Relaxed structures from a DFT study of these cases:
- N on O's site with added F near the interface of amorphous Al2O3 on amorphous InGaZnO4
- N on O's site near the interface of amorphous Al2O3 on amorphous InGaZnO4

They can include metastable forms and reference structures, such as a clean host or a free molecule. Learned potentials proposed many of the starting structures, and made any amorphous part.

A periodic cell (Al52FGa20In20NO157Zn20, charge -1, net moment 1 μB), relaxed in r2SCAN:
271
Lattice="11 0 0 0 11 0 0 0 25.6374" pbc="T T T"
O 7.579 9.48 0.224
O 0.292 9.916 0.235
Ga 8.301 3.763 0.323
In 2.566 3.95 0.488
Zn 6.957 0.253 0.703
Zn 3.567 0.547 0.706
O 5.711 7.179 0.664
Ga 5.688 5.293 1.091
O 8.953 5.343 1.112
In 3.578 7.511 1.09
O 1.39 7.719 1.138
In 9.418 9.095 1.057
O 5.839 3.227 1.182
In 10.939 6.149 1.187
O 3.833 5.386 1.301
O 3.071 2.215 1.645
O 9.094 2.675 1.607
O 3.346 9.803 1.589
O 0.399 0.968 1.739
Zn 10.997 2.893 1.651
Zn 1.469 9.645 1.852
O 0.926 4.482 2.178
O 5.798 0.291 2.34
O 8.785 10.61 2.447
O 9.637 7.552 2.542
Ga 5.799 2.119 2.588
O 6.383 5.542 2.875
Zn 8.438 5.824 2.986
Ga 10.358 0.303 3.091
O 4.285 7.686 3.094
Ga 2.826 2.04 3.445
Zn 8.853 2.882 3.512
O 0.393 9.733 3.495
In 4.261 9.876 3.492
O 1.043 6.73 3.702
O 7.177 2.068 3.808
O 4.585 2.681 3.895
Zn 4.989 4.69 4.01
Ga 1.331 4.885 3.971
Ga 10.721 7.991 3.985
O 2.876 0.358 4.119
In 7.363 10.919 4.136
O 9.352 4.552 4.268
Zn 2.865 7.122 4.293
In 6.022 7.311 4.302
O 1.597 3.016 4.35
O 6.027 9.37 4.421
O 10.096 1.472 4.479
O 3.195 5.188 4.559
O 7.917 6.884 5.003
O 2.955 8.847 5.12
Zn 1.594 10.203 5.051
Ga 5.653 2.418 5.538
O 6.177 4.203 5.54
O 8.756 10.073 5.472
Zn 0.075 3.001 5.651
O 10.626 8.147 5.778
O 6.47 0.851 5.905
O 0.838 4.947 5.887
In 8.265 4.969 5.986
O 5.02 6.814 6.118
In 2.76 4.097 6.408
In 9.731 0.579 6.488
O 4.069 2.364 6.585
In 8.63 8.259 6.622
Zn 0.268 6.564 6.749
O 0.787 10.769 6.725
In 3.888 8.327 6.938
O 9.639 2.684 6.975
Zn 2.649 0.978 7.113
O 1.42 2.571 7.155
O 4.044 10.448 7.285
Zn 5.645 5.458 7.435
O 9.388 6.302 7.363
O 1.729 7.707 7.597
O 6.908 8.817 7.725
In 6.291 10.854 7.692
O 7.393 4.48 7.834
Ga 0.767 9.3 7.888
O 3.987 4.55 8.032
O 8.382 0.45 8.11
In 8.051 2.575 8.518
O 6.028 1.915 8.605
Ga 4.36 2.747 8.557
O 10.072 9.017 8.595
In 0.225 3.048 8.815
Zn 8.576 5.534 9.031
O 4.146 8.365 9.037
O 3.202 1.264 9.107
Ga 3.752 10.276 9.181
O 5.927 6.199 9.315
O 1.885 9.8 9.345
O 10.858 1.121 9.539
O 9.435 3.813 9.629
Zn 2.276 7.606 9.568
In 6.297 8.256 9.696
O 5.481 10.501 9.807
O 1.697 3.902 9.985
In 9.278 10.877 9.999
Zn 1.533 0.513 10.171
Ga 10.029 7.933 10.183
O 0.532 6.91 10.339
O 8.431 6.991 10.277
O 4.546 3.44 10.382
Ga 4.734 5.308 10.385
Zn 6.077 1.281 10.545
F 7.742 9.595 10.491
O 8.021 1.559 10.56
O 3.223 6.416 10.782
Ga 2.874 2.994 11.154
O 10.19 9.42 11.326
In 1.239 5.358 11.579
O 2.157 1.404 11.718
In 9.177 2.84 11.69
O 3.343 9.345 11.877
Zn 7.577 6.28 11.961
Ga 4.206 7.504 12.017
O 5.831 8.476 11.992
O 5.453 5.905 12.063
O 10.934 3.732 12.174
O 5.227 1.239 12.256
Zn 4.992 10.34 12.349
O 8.113 4.512 12.42
O 2.809 4.222 12.505
O 10.145 1.149 12.813
Ga 0.971 1.277 13.105
Ga 9.867 8.958 13.071
O 8.339 7.805 13.15
Ga 2.275 9.104 13.365
Zn 4.25 4.916 13.474
O 0.577 8.244 13.512
O 3.262 7.297 13.556
Ga 5.93 2.108 13.679
O 0.656 5.576 13.709
Ga 6.719 8.457 13.729
O 7.797 2.204 13.822
Al 0.047 3.973 13.92
O 1.529 10.758 13.961
N 5.857 3.977 14.06
Al 7.858 4.073 14.106
O 6.272 10.2 14.052
O 1.04 2.598 14.364
O 9.517 9.94 14.574
Al 0.666 6.947 14.723
In 9.317 1.065 14.805
O 9.534 3.812 14.862
O 7.602 5.616 15.041
O 3.118 9.222 15.13
O 5.78 7.584 15.186
O 5.337 1.464 15.37
O 4.13 5.719 15.436
Al 3.661 7.503 15.363
Al 6.209 10.935 15.647
Al 5.889 5.629 15.672
O 10.226 7.233 15.678
Al 1.965 10.438 15.694
O 1.988 6.776 15.832
O 3.09 3.408 15.876
Al 9.845 8.985 16.038
Al 1.423 2.53 16.131
O 7.845 0.301 16.232
Al 2.511 5.061 16.171
Al 8.66 6.515 16.154
O 2.279 1.007 16.332
Al 4.606 2.736 16.433
O 0.728 4.262 16.408
O 8.205 8.282 16.386
O 0.47 9.682 16.41
O 10.567 1.864 16.469
Al 9.881 3.569 16.704
O 5.799 4.065 16.698
O 5.546 9.757 16.776
Al 6.507 8.198 16.905
O 8.101 2.795 17.241
O 8.968 5.119 17.233
O 6.718 6.361 17.325
O 4.009 7.685 17.32
Al 7.303 4.319 17.604
O 2.743 10.162 17.718
Al 7.92 1.142 17.785
O 2.623 5.218 17.936
Al 4.225 9.333 17.861
O 4.322 1.927 17.956
O 1.562 2.537 18.133
Al 0.99 9.574 18.119
Al 2.652 1.045 18.182
Al 2.777 6.897 18.358
Al 1.147 4.316 18.533
O 10.311 3.476 18.555
O 1.399 7.942 18.59
O 10.211 9.082 18.615
O 6.505 0.519 18.662
Al 10.908 1.78 18.713
O 6.726 8.479 18.702
O 9.338 0.8 18.779
O 0.88 0.188 18.883
O 0.116 5.746 18.877
Al 7.205 6.771 19.133
Al 9.468 5.03 19.221
O 7.455 4.724 19.326
O 8.941 6.822 19.337
Al 10.705 7.425 19.288
Al 5.14 1.496 19.496
O 4.568 9.351 19.652
Al 9.496 10.293 19.685
Al 6.398 9.952 19.796
O 3.365 0.873 19.916
O 3.474 6.768 19.983
O 1.849 4.263 20.33
O 5.959 6.381 20.348
O 0.444 1.895 20.51
O 6.003 2.79 20.472
O 8.003 10.148 20.524
Al 0.977 0.184 20.767
Al 6.162 4.616 20.782
Al 4.862 7.758 20.763
O 5.595 0.339 20.902
O 2.071 9.748 20.874
O 9.77 4.709 20.958
Al 2.947 5.465 21.041
O 0.116 7.46 21.018
Al 3.768 10.452 20.977
O 10.44 10.37 21.129
Al 1.309 3.023 21.469
O 6.218 8.76 21.481
O 4.379 4.563 21.622
Al 6.608 1.651 21.836
Al 0.074 5.77 21.823
Al 1.675 8.16 21.787
O 3.635 8.272 22.027
O 1.85 6.278 22.169
Al 7.599 9.608 22.156
O 8.273 2.336 22.266
O 7.191 4.851 22.306
Al 8.873 4.191 22.399
O 2.695 2.456 22.499
O 1.017 0.436 22.583
O 0.455 3.986 22.649
O 3.882 10.94 22.782
Al 4.149 3.369 22.914
Al 10.614 10.229 22.91
O 7 0.096 23.031
O 9.063 9.071 23.02
O 5.618 2.4 23.137
O 9.8 5.933 23.108
Al 2.485 0.864 23.33
O 0.766 8.832 23.291
O 5.03 6.432 23.6
Al 4.155 7.905 23.648
Al 6.582 5.752 23.715
Al 9.287 7.453 23.78
Al 5.361 10.825 23.765
Al 8.709 1.723 23.89
O 10.001 0.533 24.211
O 9.316 3.545 24.214
O 7.585 7.155 24.205
Al 0.099 3.952 24.339
O 5.369 9.118 24.267
O 4.059 3.478 24.682
O 2.837 8.04 24.776
O 2.167 0.555 24.993
Al 5.716 2.649 25.03
Al 1.053 8.385 25.027
O 6.694 4.6 25.1
O 5.204 0.815 25.241
O 7.506 1.955 25.195
O 0.987 5.169 25.223
O 10.265 7.664 25.249
Al 6.569 8.215 25.216
O 0.594 2.59 25.347
Al 0.454 0.753 25.513

A periodic cell (Al52FGa20In20NO157Zn20, net moment 2 μB), relaxed in r2SCAN:
271
Lattice="11 0 0 0 11 0 0 0 25.6374" pbc="T T T"
O 7.578 9.485 0.229
O 0.29 9.921 0.239
Ga 8.301 3.766 0.324
In 2.569 3.956 0.493
Zn 6.967 0.261 0.714
Zn 3.565 0.554 0.709
O 5.704 7.181 0.657
Ga 5.689 5.298 1.087
O 8.954 5.348 1.106
In 3.576 7.516 1.096
O 1.391 7.726 1.147
In 9.418 9.102 1.057
O 5.844 3.239 1.181
In 10.94 6.155 1.188
O 3.834 5.389 1.315
O 9.096 2.68 1.61
O 3.341 9.818 1.604
O 0.404 0.977 1.744
O 3.077 2.221 1.653
Zn -0.001 2.902 1.654
Zn 1.464 9.653 1.854
O 0.925 4.493 2.185
O 5.805 0.302 2.356
O 8.774 10.627 2.44
O 9.632 7.562 2.544
Ga 5.787 2.134 2.586
O 6.383 5.559 2.873
Zn 8.436 5.835 2.971
Ga 10.348 0.318 3.084
O 4.279 7.7 3.099
Ga 2.822 2.05 3.45
Zn 8.845 2.899 3.509
O 0.382 9.747 3.497
In 4.251 9.892 3.504
O 1.03 6.741 3.719
O 7.16 2.102 3.816
O 4.579 2.703 3.894
Zn 4.974 4.711 3.991
Ga 1.324 4.896 3.977
Ga 10.711 8.005 3.988
In 7.348 10.935 4.124
O 2.88 0.38 4.157
O 9.351 4.568 4.266
Zn 2.853 7.139 4.29
In 6.019 7.328 4.291
O 1.597 3.03 4.356
O 6.012 9.388 4.447
O 10.088 1.486 4.476
O 3.189 5.208 4.57
O 7.915 6.909 4.995
Zn 1.578 10.212 5.046
O 2.944 8.861 5.129
Ga 5.672 2.442 5.517
O 6.163 4.239 5.54
O 8.744 10.079 5.455
Zn 0.083 3.004 5.651
O 10.628 8.172 5.786
O 6.497 0.881 5.907
O 0.836 4.951 5.902
In 8.256 4.998 5.968
O 5.03 6.829 6.119
In 2.768 4.116 6.411
In 9.725 0.579 6.465
O 4.085 2.384 6.58
In 8.619 8.273 6.603
Zn 0.26 6.575 6.736
O 0.784 10.784 6.731
In 3.896 8.336 6.93
O 9.674 2.667 6.997
Zn 2.667 0.986 7.075
O 1.442 2.577 7.155
O 4.073 10.458 7.282
Zn 5.649 5.446 7.402
O 9.374 6.327 7.354
O 1.729 7.713 7.592
O 6.909 8.841 7.728
In 6.293 10.869 7.678
O 7.403 4.472 7.819
Ga 0.766 9.304 7.877
O 8.389 0.45 8.107
O 3.997 4.558 8.056
In 8.061 2.576 8.499
Ga 4.358 2.738 8.542
O 6.031 1.904 8.591
O 10.08 9.036 8.614
In 0.242 3.053 8.8
Zn 8.564 5.552 9.01
O 4.147 8.373 9.036
O 3.195 1.264 9.095
Ga 3.746 10.291 9.164
O 5.948 6.197 9.296
O 1.884 9.816 9.337
Zn 2.278 7.6 9.544
O 9.45 3.84 9.607
O 10.823 1.186 9.656
In 6.303 8.253 9.675
O 5.441 10.506 9.878
O 1.728 3.877 9.995
In 9.265 10.87 9.986
Zn 1.526 0.534 10.149
Ga 10.046 7.934 10.184
Ga 4.74 5.28 10.331
O 0.55 6.911 10.343
O 8.444 6.995 10.279
O 4.569 3.408 10.377
Zn 6.065 1.331 10.531
F 7.722 9.603 10.503
O 8.009 1.577 10.558
O 3.239 6.398 10.751
Ga 2.906 2.969 11.178
O 10.179 9.421 11.337
In 9.222 2.87 11.607
In 1.268 5.339 11.554
O 2.141 1.39 11.73
Zn 7.578 6.272 11.94
O 3.309 9.283 11.894
O 5.492 5.877 12.011
Ga 4.188 7.518 11.965
O 5.823 8.454 11.983
O 5.174 1.206 12.225
O 10.97 3.716 12.166
Zn 5.021 10.307 12.208
O 8.121 4.495 12.419
O 2.863 4.216 12.516
O 10.078 1.209 12.864
Ga 0.928 1.308 13.1
Ga 9.84 8.942 13.069
O 8.317 7.785 13.165
Ga 2.196 9.197 13.332
Zn 4.197 5.161 13.47
O 3.404 7.098 13.548
O 0.586 8.24 13.491
Ga 5.825 2.044 13.669
O 0.664 5.58 13.666
Ga 6.698 8.459 13.734
N 5.744 3.947 13.875
Al 0.066 3.978 13.913
O 7.664 2.272 13.958
O 6.269 10.207 14.043
O 1.481 10.794 13.984
Al 7.899 4.088 14.105
O 1.064 2.615 14.358
O 9.517 9.931 14.571
Al 0.683 6.936 14.696
In 9.275 1.065 14.832
O 9.549 3.834 14.851
O 7.546 5.584 15.049
O 3.073 9.17 15.043
O 5.781 7.598 15.218
O 5.289 1.448 15.379
Al 3.679 7.483 15.352
O 4.178 5.672 15.466
O 10.234 7.207 15.639
Al 6.187 10.93 15.644
Al 1.973 10.417 15.713
Al 5.903 5.702 15.822
O 2.015 6.738 15.785
O 3.095 3.398 15.886
Al 9.859 8.963 16.021
Al 1.425 2.515 16.127
Al 8.675 6.488 16.126
O 7.826 0.273 16.238
Al 2.493 5.034 16.185
O 2.283 0.996 16.334
O 10.569 1.859 16.443
O 0.728 4.255 16.39
O 8.229 8.253 16.382
O 0.474 9.651 16.41
Al 4.604 2.733 16.458
Al 9.9 3.562 16.703
O 5.832 4.05 16.689
O 5.534 9.752 16.779
Al 6.544 8.234 16.927
O 8.124 2.75 17.241
O 8.95 5.099 17.216
O 3.992 7.671 17.307
O 6.698 6.391 17.355
Al 7.327 4.25 17.627
O 2.742 10.13 17.672
Al 7.921 1.105 17.8
O 2.619 5.209 17.941
Al 4.225 9.311 17.876
O 4.32 1.926 17.975
O 1.558 2.531 18.128
Al 0.987 9.556 18.125
Al 2.647 1.032 18.186
Al 2.783 6.883 18.377
O 10.311 3.465 18.553
Al 1.152 4.303 18.562
O 1.402 7.924 18.587
O 10.219 9.069 18.63
O 6.502 0.505 18.672
Al 10.912 1.769 18.726
O 6.757 8.496 18.713
O 9.353 0.774 18.774
O 0.902 0.18 18.874
O 0.113 5.732 18.871
Al 7.213 6.775 19.145
Al 9.47 5.018 19.238
O 7.466 4.703 19.329
O 8.947 6.807 19.34
Al 10.71 7.41 19.297
Al 5.135 1.479 19.512
O 4.571 9.329 19.654
Al 9.497 10.275 19.7
Al 6.4 9.948 19.822
O 3.364 0.839 19.913
O 3.483 6.755 19.995
O 1.852 4.255 20.34
O 5.966 6.371 20.346
O 0.453 1.887 20.509
O 6.005 2.777 20.476
O 8.006 10.161 20.544
Al 0.988 0.175 20.768
Al 6.163 4.604 20.791
Al 4.87 7.743 20.782
O 5.592 0.326 20.913
O 2.066 9.73 20.867
O 9.779 4.697 20.969
O 0.121 7.443 21.023
Al 3.766 10.421 20.995
Al 2.952 5.457 21.058
O 10.451 10.363 21.132
Al 1.31 3.012 21.482
O 6.231 8.752 21.479
O 4.385 4.553 21.625
Al 6.612 1.642 21.846
Al 0.081 5.761 21.842
Al 1.672 8.154 21.797
O 3.642 8.289 22.029
O 1.86 6.278 22.181
Al 7.603 9.607 22.173
O 8.274 2.333 22.271
O 7.193 4.85 22.307
Al 8.872 4.187 22.409
O 2.701 2.451 22.5
O 1.025 0.433 22.58
O 0.466 3.986 22.658
O 3.882 10.935 22.791
Al 4.152 3.363 22.921
Al 10.619 10.23 22.915
O 7 0.095 23.041
O 9.071 9.071 23.027
O 5.619 2.393 23.142
O 9.802 5.93 23.117
Al 2.488 0.862 23.337
O 0.77 8.831 23.295
O 5.032 6.44 23.574
Al 6.583 5.758 23.713
Al 4.157 7.913 23.654
Al 9.29 7.452 23.787
Al 5.361 10.831 23.778
Al 8.713 1.724 23.896
O 10.008 0.537 24.212
O 9.32 3.545 24.216
O 7.585 7.16 24.205
Al 0.102 3.956 24.348
O 5.373 9.121 24.27
O 4.062 3.482 24.687
O 2.84 8.044 24.782
O 2.166 0.557 24.998
Al 5.72 2.652 25.034
Al 1.055 8.388 25.033
O 6.694 4.605 25.097
O 7.51 1.959 25.2
O 0.991 5.175 25.227
Al 6.571 8.22 25.219
O 5.207 0.82 25.255
O 10.269 7.666 25.254
O 0.597 2.596 25.354
Al 0.455 0.759 25.517

A periodic cell (Al52FGa20In20NO157Zn20, charge -2), relaxed in r2SCAN:
271
Lattice="11 0 0 0 11 0 0 0 25.6374" pbc="T T T"
O 7.587 9.478 0.227
O 0.304 9.918 0.24
Ga 8.316 3.759 0.318
In 2.575 3.952 0.483
Zn 6.957 0.248 0.704
Zn 3.574 0.55 0.707
O 5.734 7.182 0.687
Ga 5.699 5.291 1.09
O 8.963 5.34 1.112
In 3.591 7.512 1.091
O 1.401 7.718 1.14
In 9.427 9.097 1.059
O 5.84 3.223 1.184
In 10.947 6.15 1.184
O 3.844 5.386 1.299
O 3.075 2.22 1.646
O 9.104 2.675 1.608
O 3.357 9.805 1.589
O 0.405 0.97 1.74
Zn 0.008 2.895 1.653
Zn 1.481 9.644 1.854
O 0.931 4.489 2.18
O 5.806 0.296 2.342
O 9.648 7.55 2.544
O 8.794 10.607 2.452
Ga 5.81 2.122 2.595
O 6.391 5.534 2.878
Zn 8.447 5.822 2.986
Ga 10.368 0.302 3.095
O 4.288 7.684 3.095
Ga 2.829 2.044 3.445
Zn 8.866 2.878 3.514
O 0.403 9.732 3.496
In 4.269 9.875 3.494
O 1.062 6.737 3.712
O 7.187 2.073 3.815
O 4.589 2.681 3.898
Zn 4.989 4.691 4.01
Ga 1.334 4.888 3.974
Ga 10.733 7.989 3.987
O 2.881 0.359 4.109
In 7.373 10.926 4.148
O 1.59 3.014 4.343
O 9.362 4.553 4.263
Zn 2.887 7.118 4.32
In 6.036 7.312 4.29
O 6.045 9.369 4.401
O 10.099 1.469 4.48
O 3.195 5.177 4.565
O 7.921 6.878 5.011
O 2.969 8.855 5.124
Zn 1.607 10.206 5.052
O 6.171 4.208 5.546
O 8.762 10.083 5.484
Ga 5.643 2.422 5.551
Zn 0.079 2.997 5.652
O 10.624 8.147 5.777
O 6.446 0.846 5.904
O 0.838 4.951 5.888
In 8.294 4.961 5.993
O 4.993 6.821 6.08
In 2.751 4.106 6.427
In 9.737 0.586 6.508
O 4.061 2.378 6.596
In 8.632 8.266 6.638
O 0.79 10.773 6.716
Zn 0.272 6.57 6.758
O 9.626 2.698 6.958
In 3.903 8.338 6.953
Zn 2.639 0.98 7.13
O 1.413 2.577 7.157
O 4.029 10.457 7.295
Zn 5.654 5.451 7.371
O 9.396 6.301 7.366
O 1.729 7.715 7.591
O 6.893 8.825 7.712
In 6.291 10.867 7.711
O 7.401 4.474 7.824
Ga 0.759 9.305 7.881
O 3.993 4.565 8.042
O 8.38 0.46 8.118
In 8.047 2.58 8.531
O 6.027 1.926 8.617
Ga 4.359 2.744 8.571
O 10.061 9.013 8.57
In 0.216 3.056 8.824
Zn 8.567 5.534 9.034
O 4.14 8.38 9.048
O 3.191 1.267 9.112
O 5.906 6.232 9.209
Ga 3.749 10.282 9.201
O 1.872 9.798 9.342
O 10.867 1.098 9.47
O 9.43 3.818 9.629
Zn 2.238 7.635 9.578
In 6.301 8.262 9.703
O 5.489 10.521 9.789
O 1.685 3.929 9.966
In 9.281 10.907 10.032
Zn 1.52 0.502 10.182
O 8.392 7.019 10.241
Ga 10.001 7.943 10.171
Ga 4.684 5.347 10.25
O 0.495 6.908 10.334
O 4.521 3.466 10.37
F 7.744 9.616 10.471
Zn 6.076 1.276 10.588
O 8.017 1.576 10.558
O 3.185 6.427 10.752
Ga 2.846 3.009 11.138
O 10.185 9.42 11.317
In 1.218 5.373 11.6
O 2.142 1.415 11.706
In 9.158 2.847 11.729
O 5.459 5.951 11.912
Zn 7.55 6.301 11.949
O 3.329 9.374 11.858
Ga 4.207 7.513 11.986
O 5.82 8.511 11.988
O 10.958 3.701 12.172
O 5.21 1.261 12.288
O 8.206 4.586 12.412
Zn 4.966 10.36 12.416
O 2.797 4.23 12.493
O 10.147 1.125 12.777
Ga 0.966 1.273 13.104
O 8.315 7.82 13.132
Ga 9.854 8.954 13.069
Zn 4.412 4.765 13.238
Ga 2.271 9.075 13.362
O 3.254 7.323 13.517
O 0.554 8.233 13.527
Ga 5.905 2.141 13.736
O 7.803 2.198 13.719
O 0.613 5.578 13.714
Ga 6.697 8.46 13.751
Al 0.024 3.966 13.928
O 1.523 10.744 13.943
N 5.869 3.951 14.134
Al 7.808 4.084 14.056
O 6.278 10.217 14.055
O 1.019 2.586 14.368
O 9.505 9.958 14.555
In 9.298 1.092 14.784
Al 0.626 6.938 14.757
O 9.502 3.776 14.851
O 7.562 5.579 15.092
O 3.104 9.207 15.136
O 5.734 7.621 15.167
Al 3.706 7.479 15.325
O 5.331 1.424 15.412
O 4.108 5.7 15.411
Al 5.804 5.261 15.489
O 10.166 7.225 15.694
Al 1.937 10.417 15.677
Al 6.217 10.917 15.666
O 1.988 6.777 15.82
O 3.078 3.377 15.9
Al 9.8 8.984 16.012
Al 1.412 2.523 16.137
Al 2.529 5.053 16.142
O 7.852 0.329 16.231
Al 8.569 6.524 16.22
O 2.232 0.979 16.335
Al 4.61 2.721 16.445
O 0.718 4.256 16.401
O 8.149 8.322 16.36
O 0.44 9.664 16.405
O 10.547 1.864 16.48
Al 9.857 3.573 16.704
O 5.544 9.756 16.798
O 5.727 4.069 16.888
Al 6.444 8.14 16.893
O 8.081 2.838 17.246
O 9.003 5.127 17.264
O 4.045 7.677 17.329
O 6.849 6.372 17.401
Al 7.293 4.387 17.638
O 2.728 10.148 17.734
Al 7.919 1.179 17.78
O 2.616 5.214 17.918
Al 4.216 9.333 17.859
O 4.295 1.88 17.956
O 1.556 2.527 18.136
Al 0.975 9.563 18.111
Al 2.636 1.027 18.177
Al 2.788 6.889 18.335
Al 1.147 4.313 18.514
O 10.317 3.474 18.565
O 1.407 7.936 18.589
O 10.217 9.078 18.643
O 6.513 0.544 18.67
Al 10.904 1.781 18.708
O 6.724 8.499 18.714
O 9.33 0.812 18.785
O 0.866 0.177 18.888
O 0.132 5.74 18.911
Al 9.477 5.025 19.232
Al 7.243 6.818 19.163
Al 10.722 7.422 19.305
O 7.5 4.708 19.379
O 8.97 6.829 19.395
Al 5.127 1.502 19.493
O 4.569 9.361 19.658
Al 9.499 10.303 19.686
Al 6.403 9.974 19.775
O 3.341 0.875 19.938
O 3.487 6.767 19.969
O 1.876 4.252 20.324
O 5.981 6.391 20.358
O 0.45 1.891 20.516
O 5.989 2.795 20.479
O 8.004 10.157 20.526
Al 4.873 7.766 20.747
Al 0.986 0.183 20.764
Al 6.189 4.623 20.774
O 5.593 0.345 20.904
O 2.076 9.742 20.89
O 9.794 4.698 20.975
Al 2.964 5.464 21.028
O 0.133 7.461 21.037
Al 3.769 10.454 20.977
O 10.441 10.379 21.136
Al 1.329 3.019 21.46
O 6.218 8.762 21.501
O 4.396 4.578 21.635
Al 6.605 1.655 21.826
Al 0.093 5.763 21.824
Al 1.69 8.152 21.791
O 3.645 8.253 22.029
O 1.869 6.269 22.168
Al 7.605 9.608 22.151
O 8.273 2.332 22.263
O 7.203 4.85 22.317
Al 8.879 4.18 22.396
O 2.714 2.45 22.499
O 1.025 0.431 22.59
O 0.487 3.98 22.654
O 3.89 10.929 22.789
Al 4.161 3.373 22.91
Al 10.625 10.226 22.908
O 7.013 0.099 23.037
O 9.07 9.069 23.022
O 5.627 2.398 23.142
O 9.828 5.928 23.124
Al 2.495 0.862 23.329
O 0.775 8.828 23.299
O 5.045 6.432 23.648
Al 4.168 7.903 23.649
Al 6.597 5.749 23.722
Al 9.304 7.452 23.778
Al 5.372 10.821 23.764
Al 8.705 1.709 23.884
O 10.005 0.53 24.216
O 9.325 3.536 24.21
O 7.603 7.149 24.212
Al 0.108 3.954 24.334
O 5.378 9.116 24.278
O 4.069 3.478 24.682
O 2.85 8.043 24.781
O 2.175 0.561 24.995
Al 5.723 2.645 25.031
Al 1.064 8.387 25.03
O 6.708 4.597 25.109
O 5.212 0.812 25.242
O 7.513 1.953 25.198
O 0.996 5.169 25.225
Al 6.579 8.208 25.217
O 10.274 7.667 25.255
O 0.599 2.594 25.351
Al 0.461 0.756 25.511
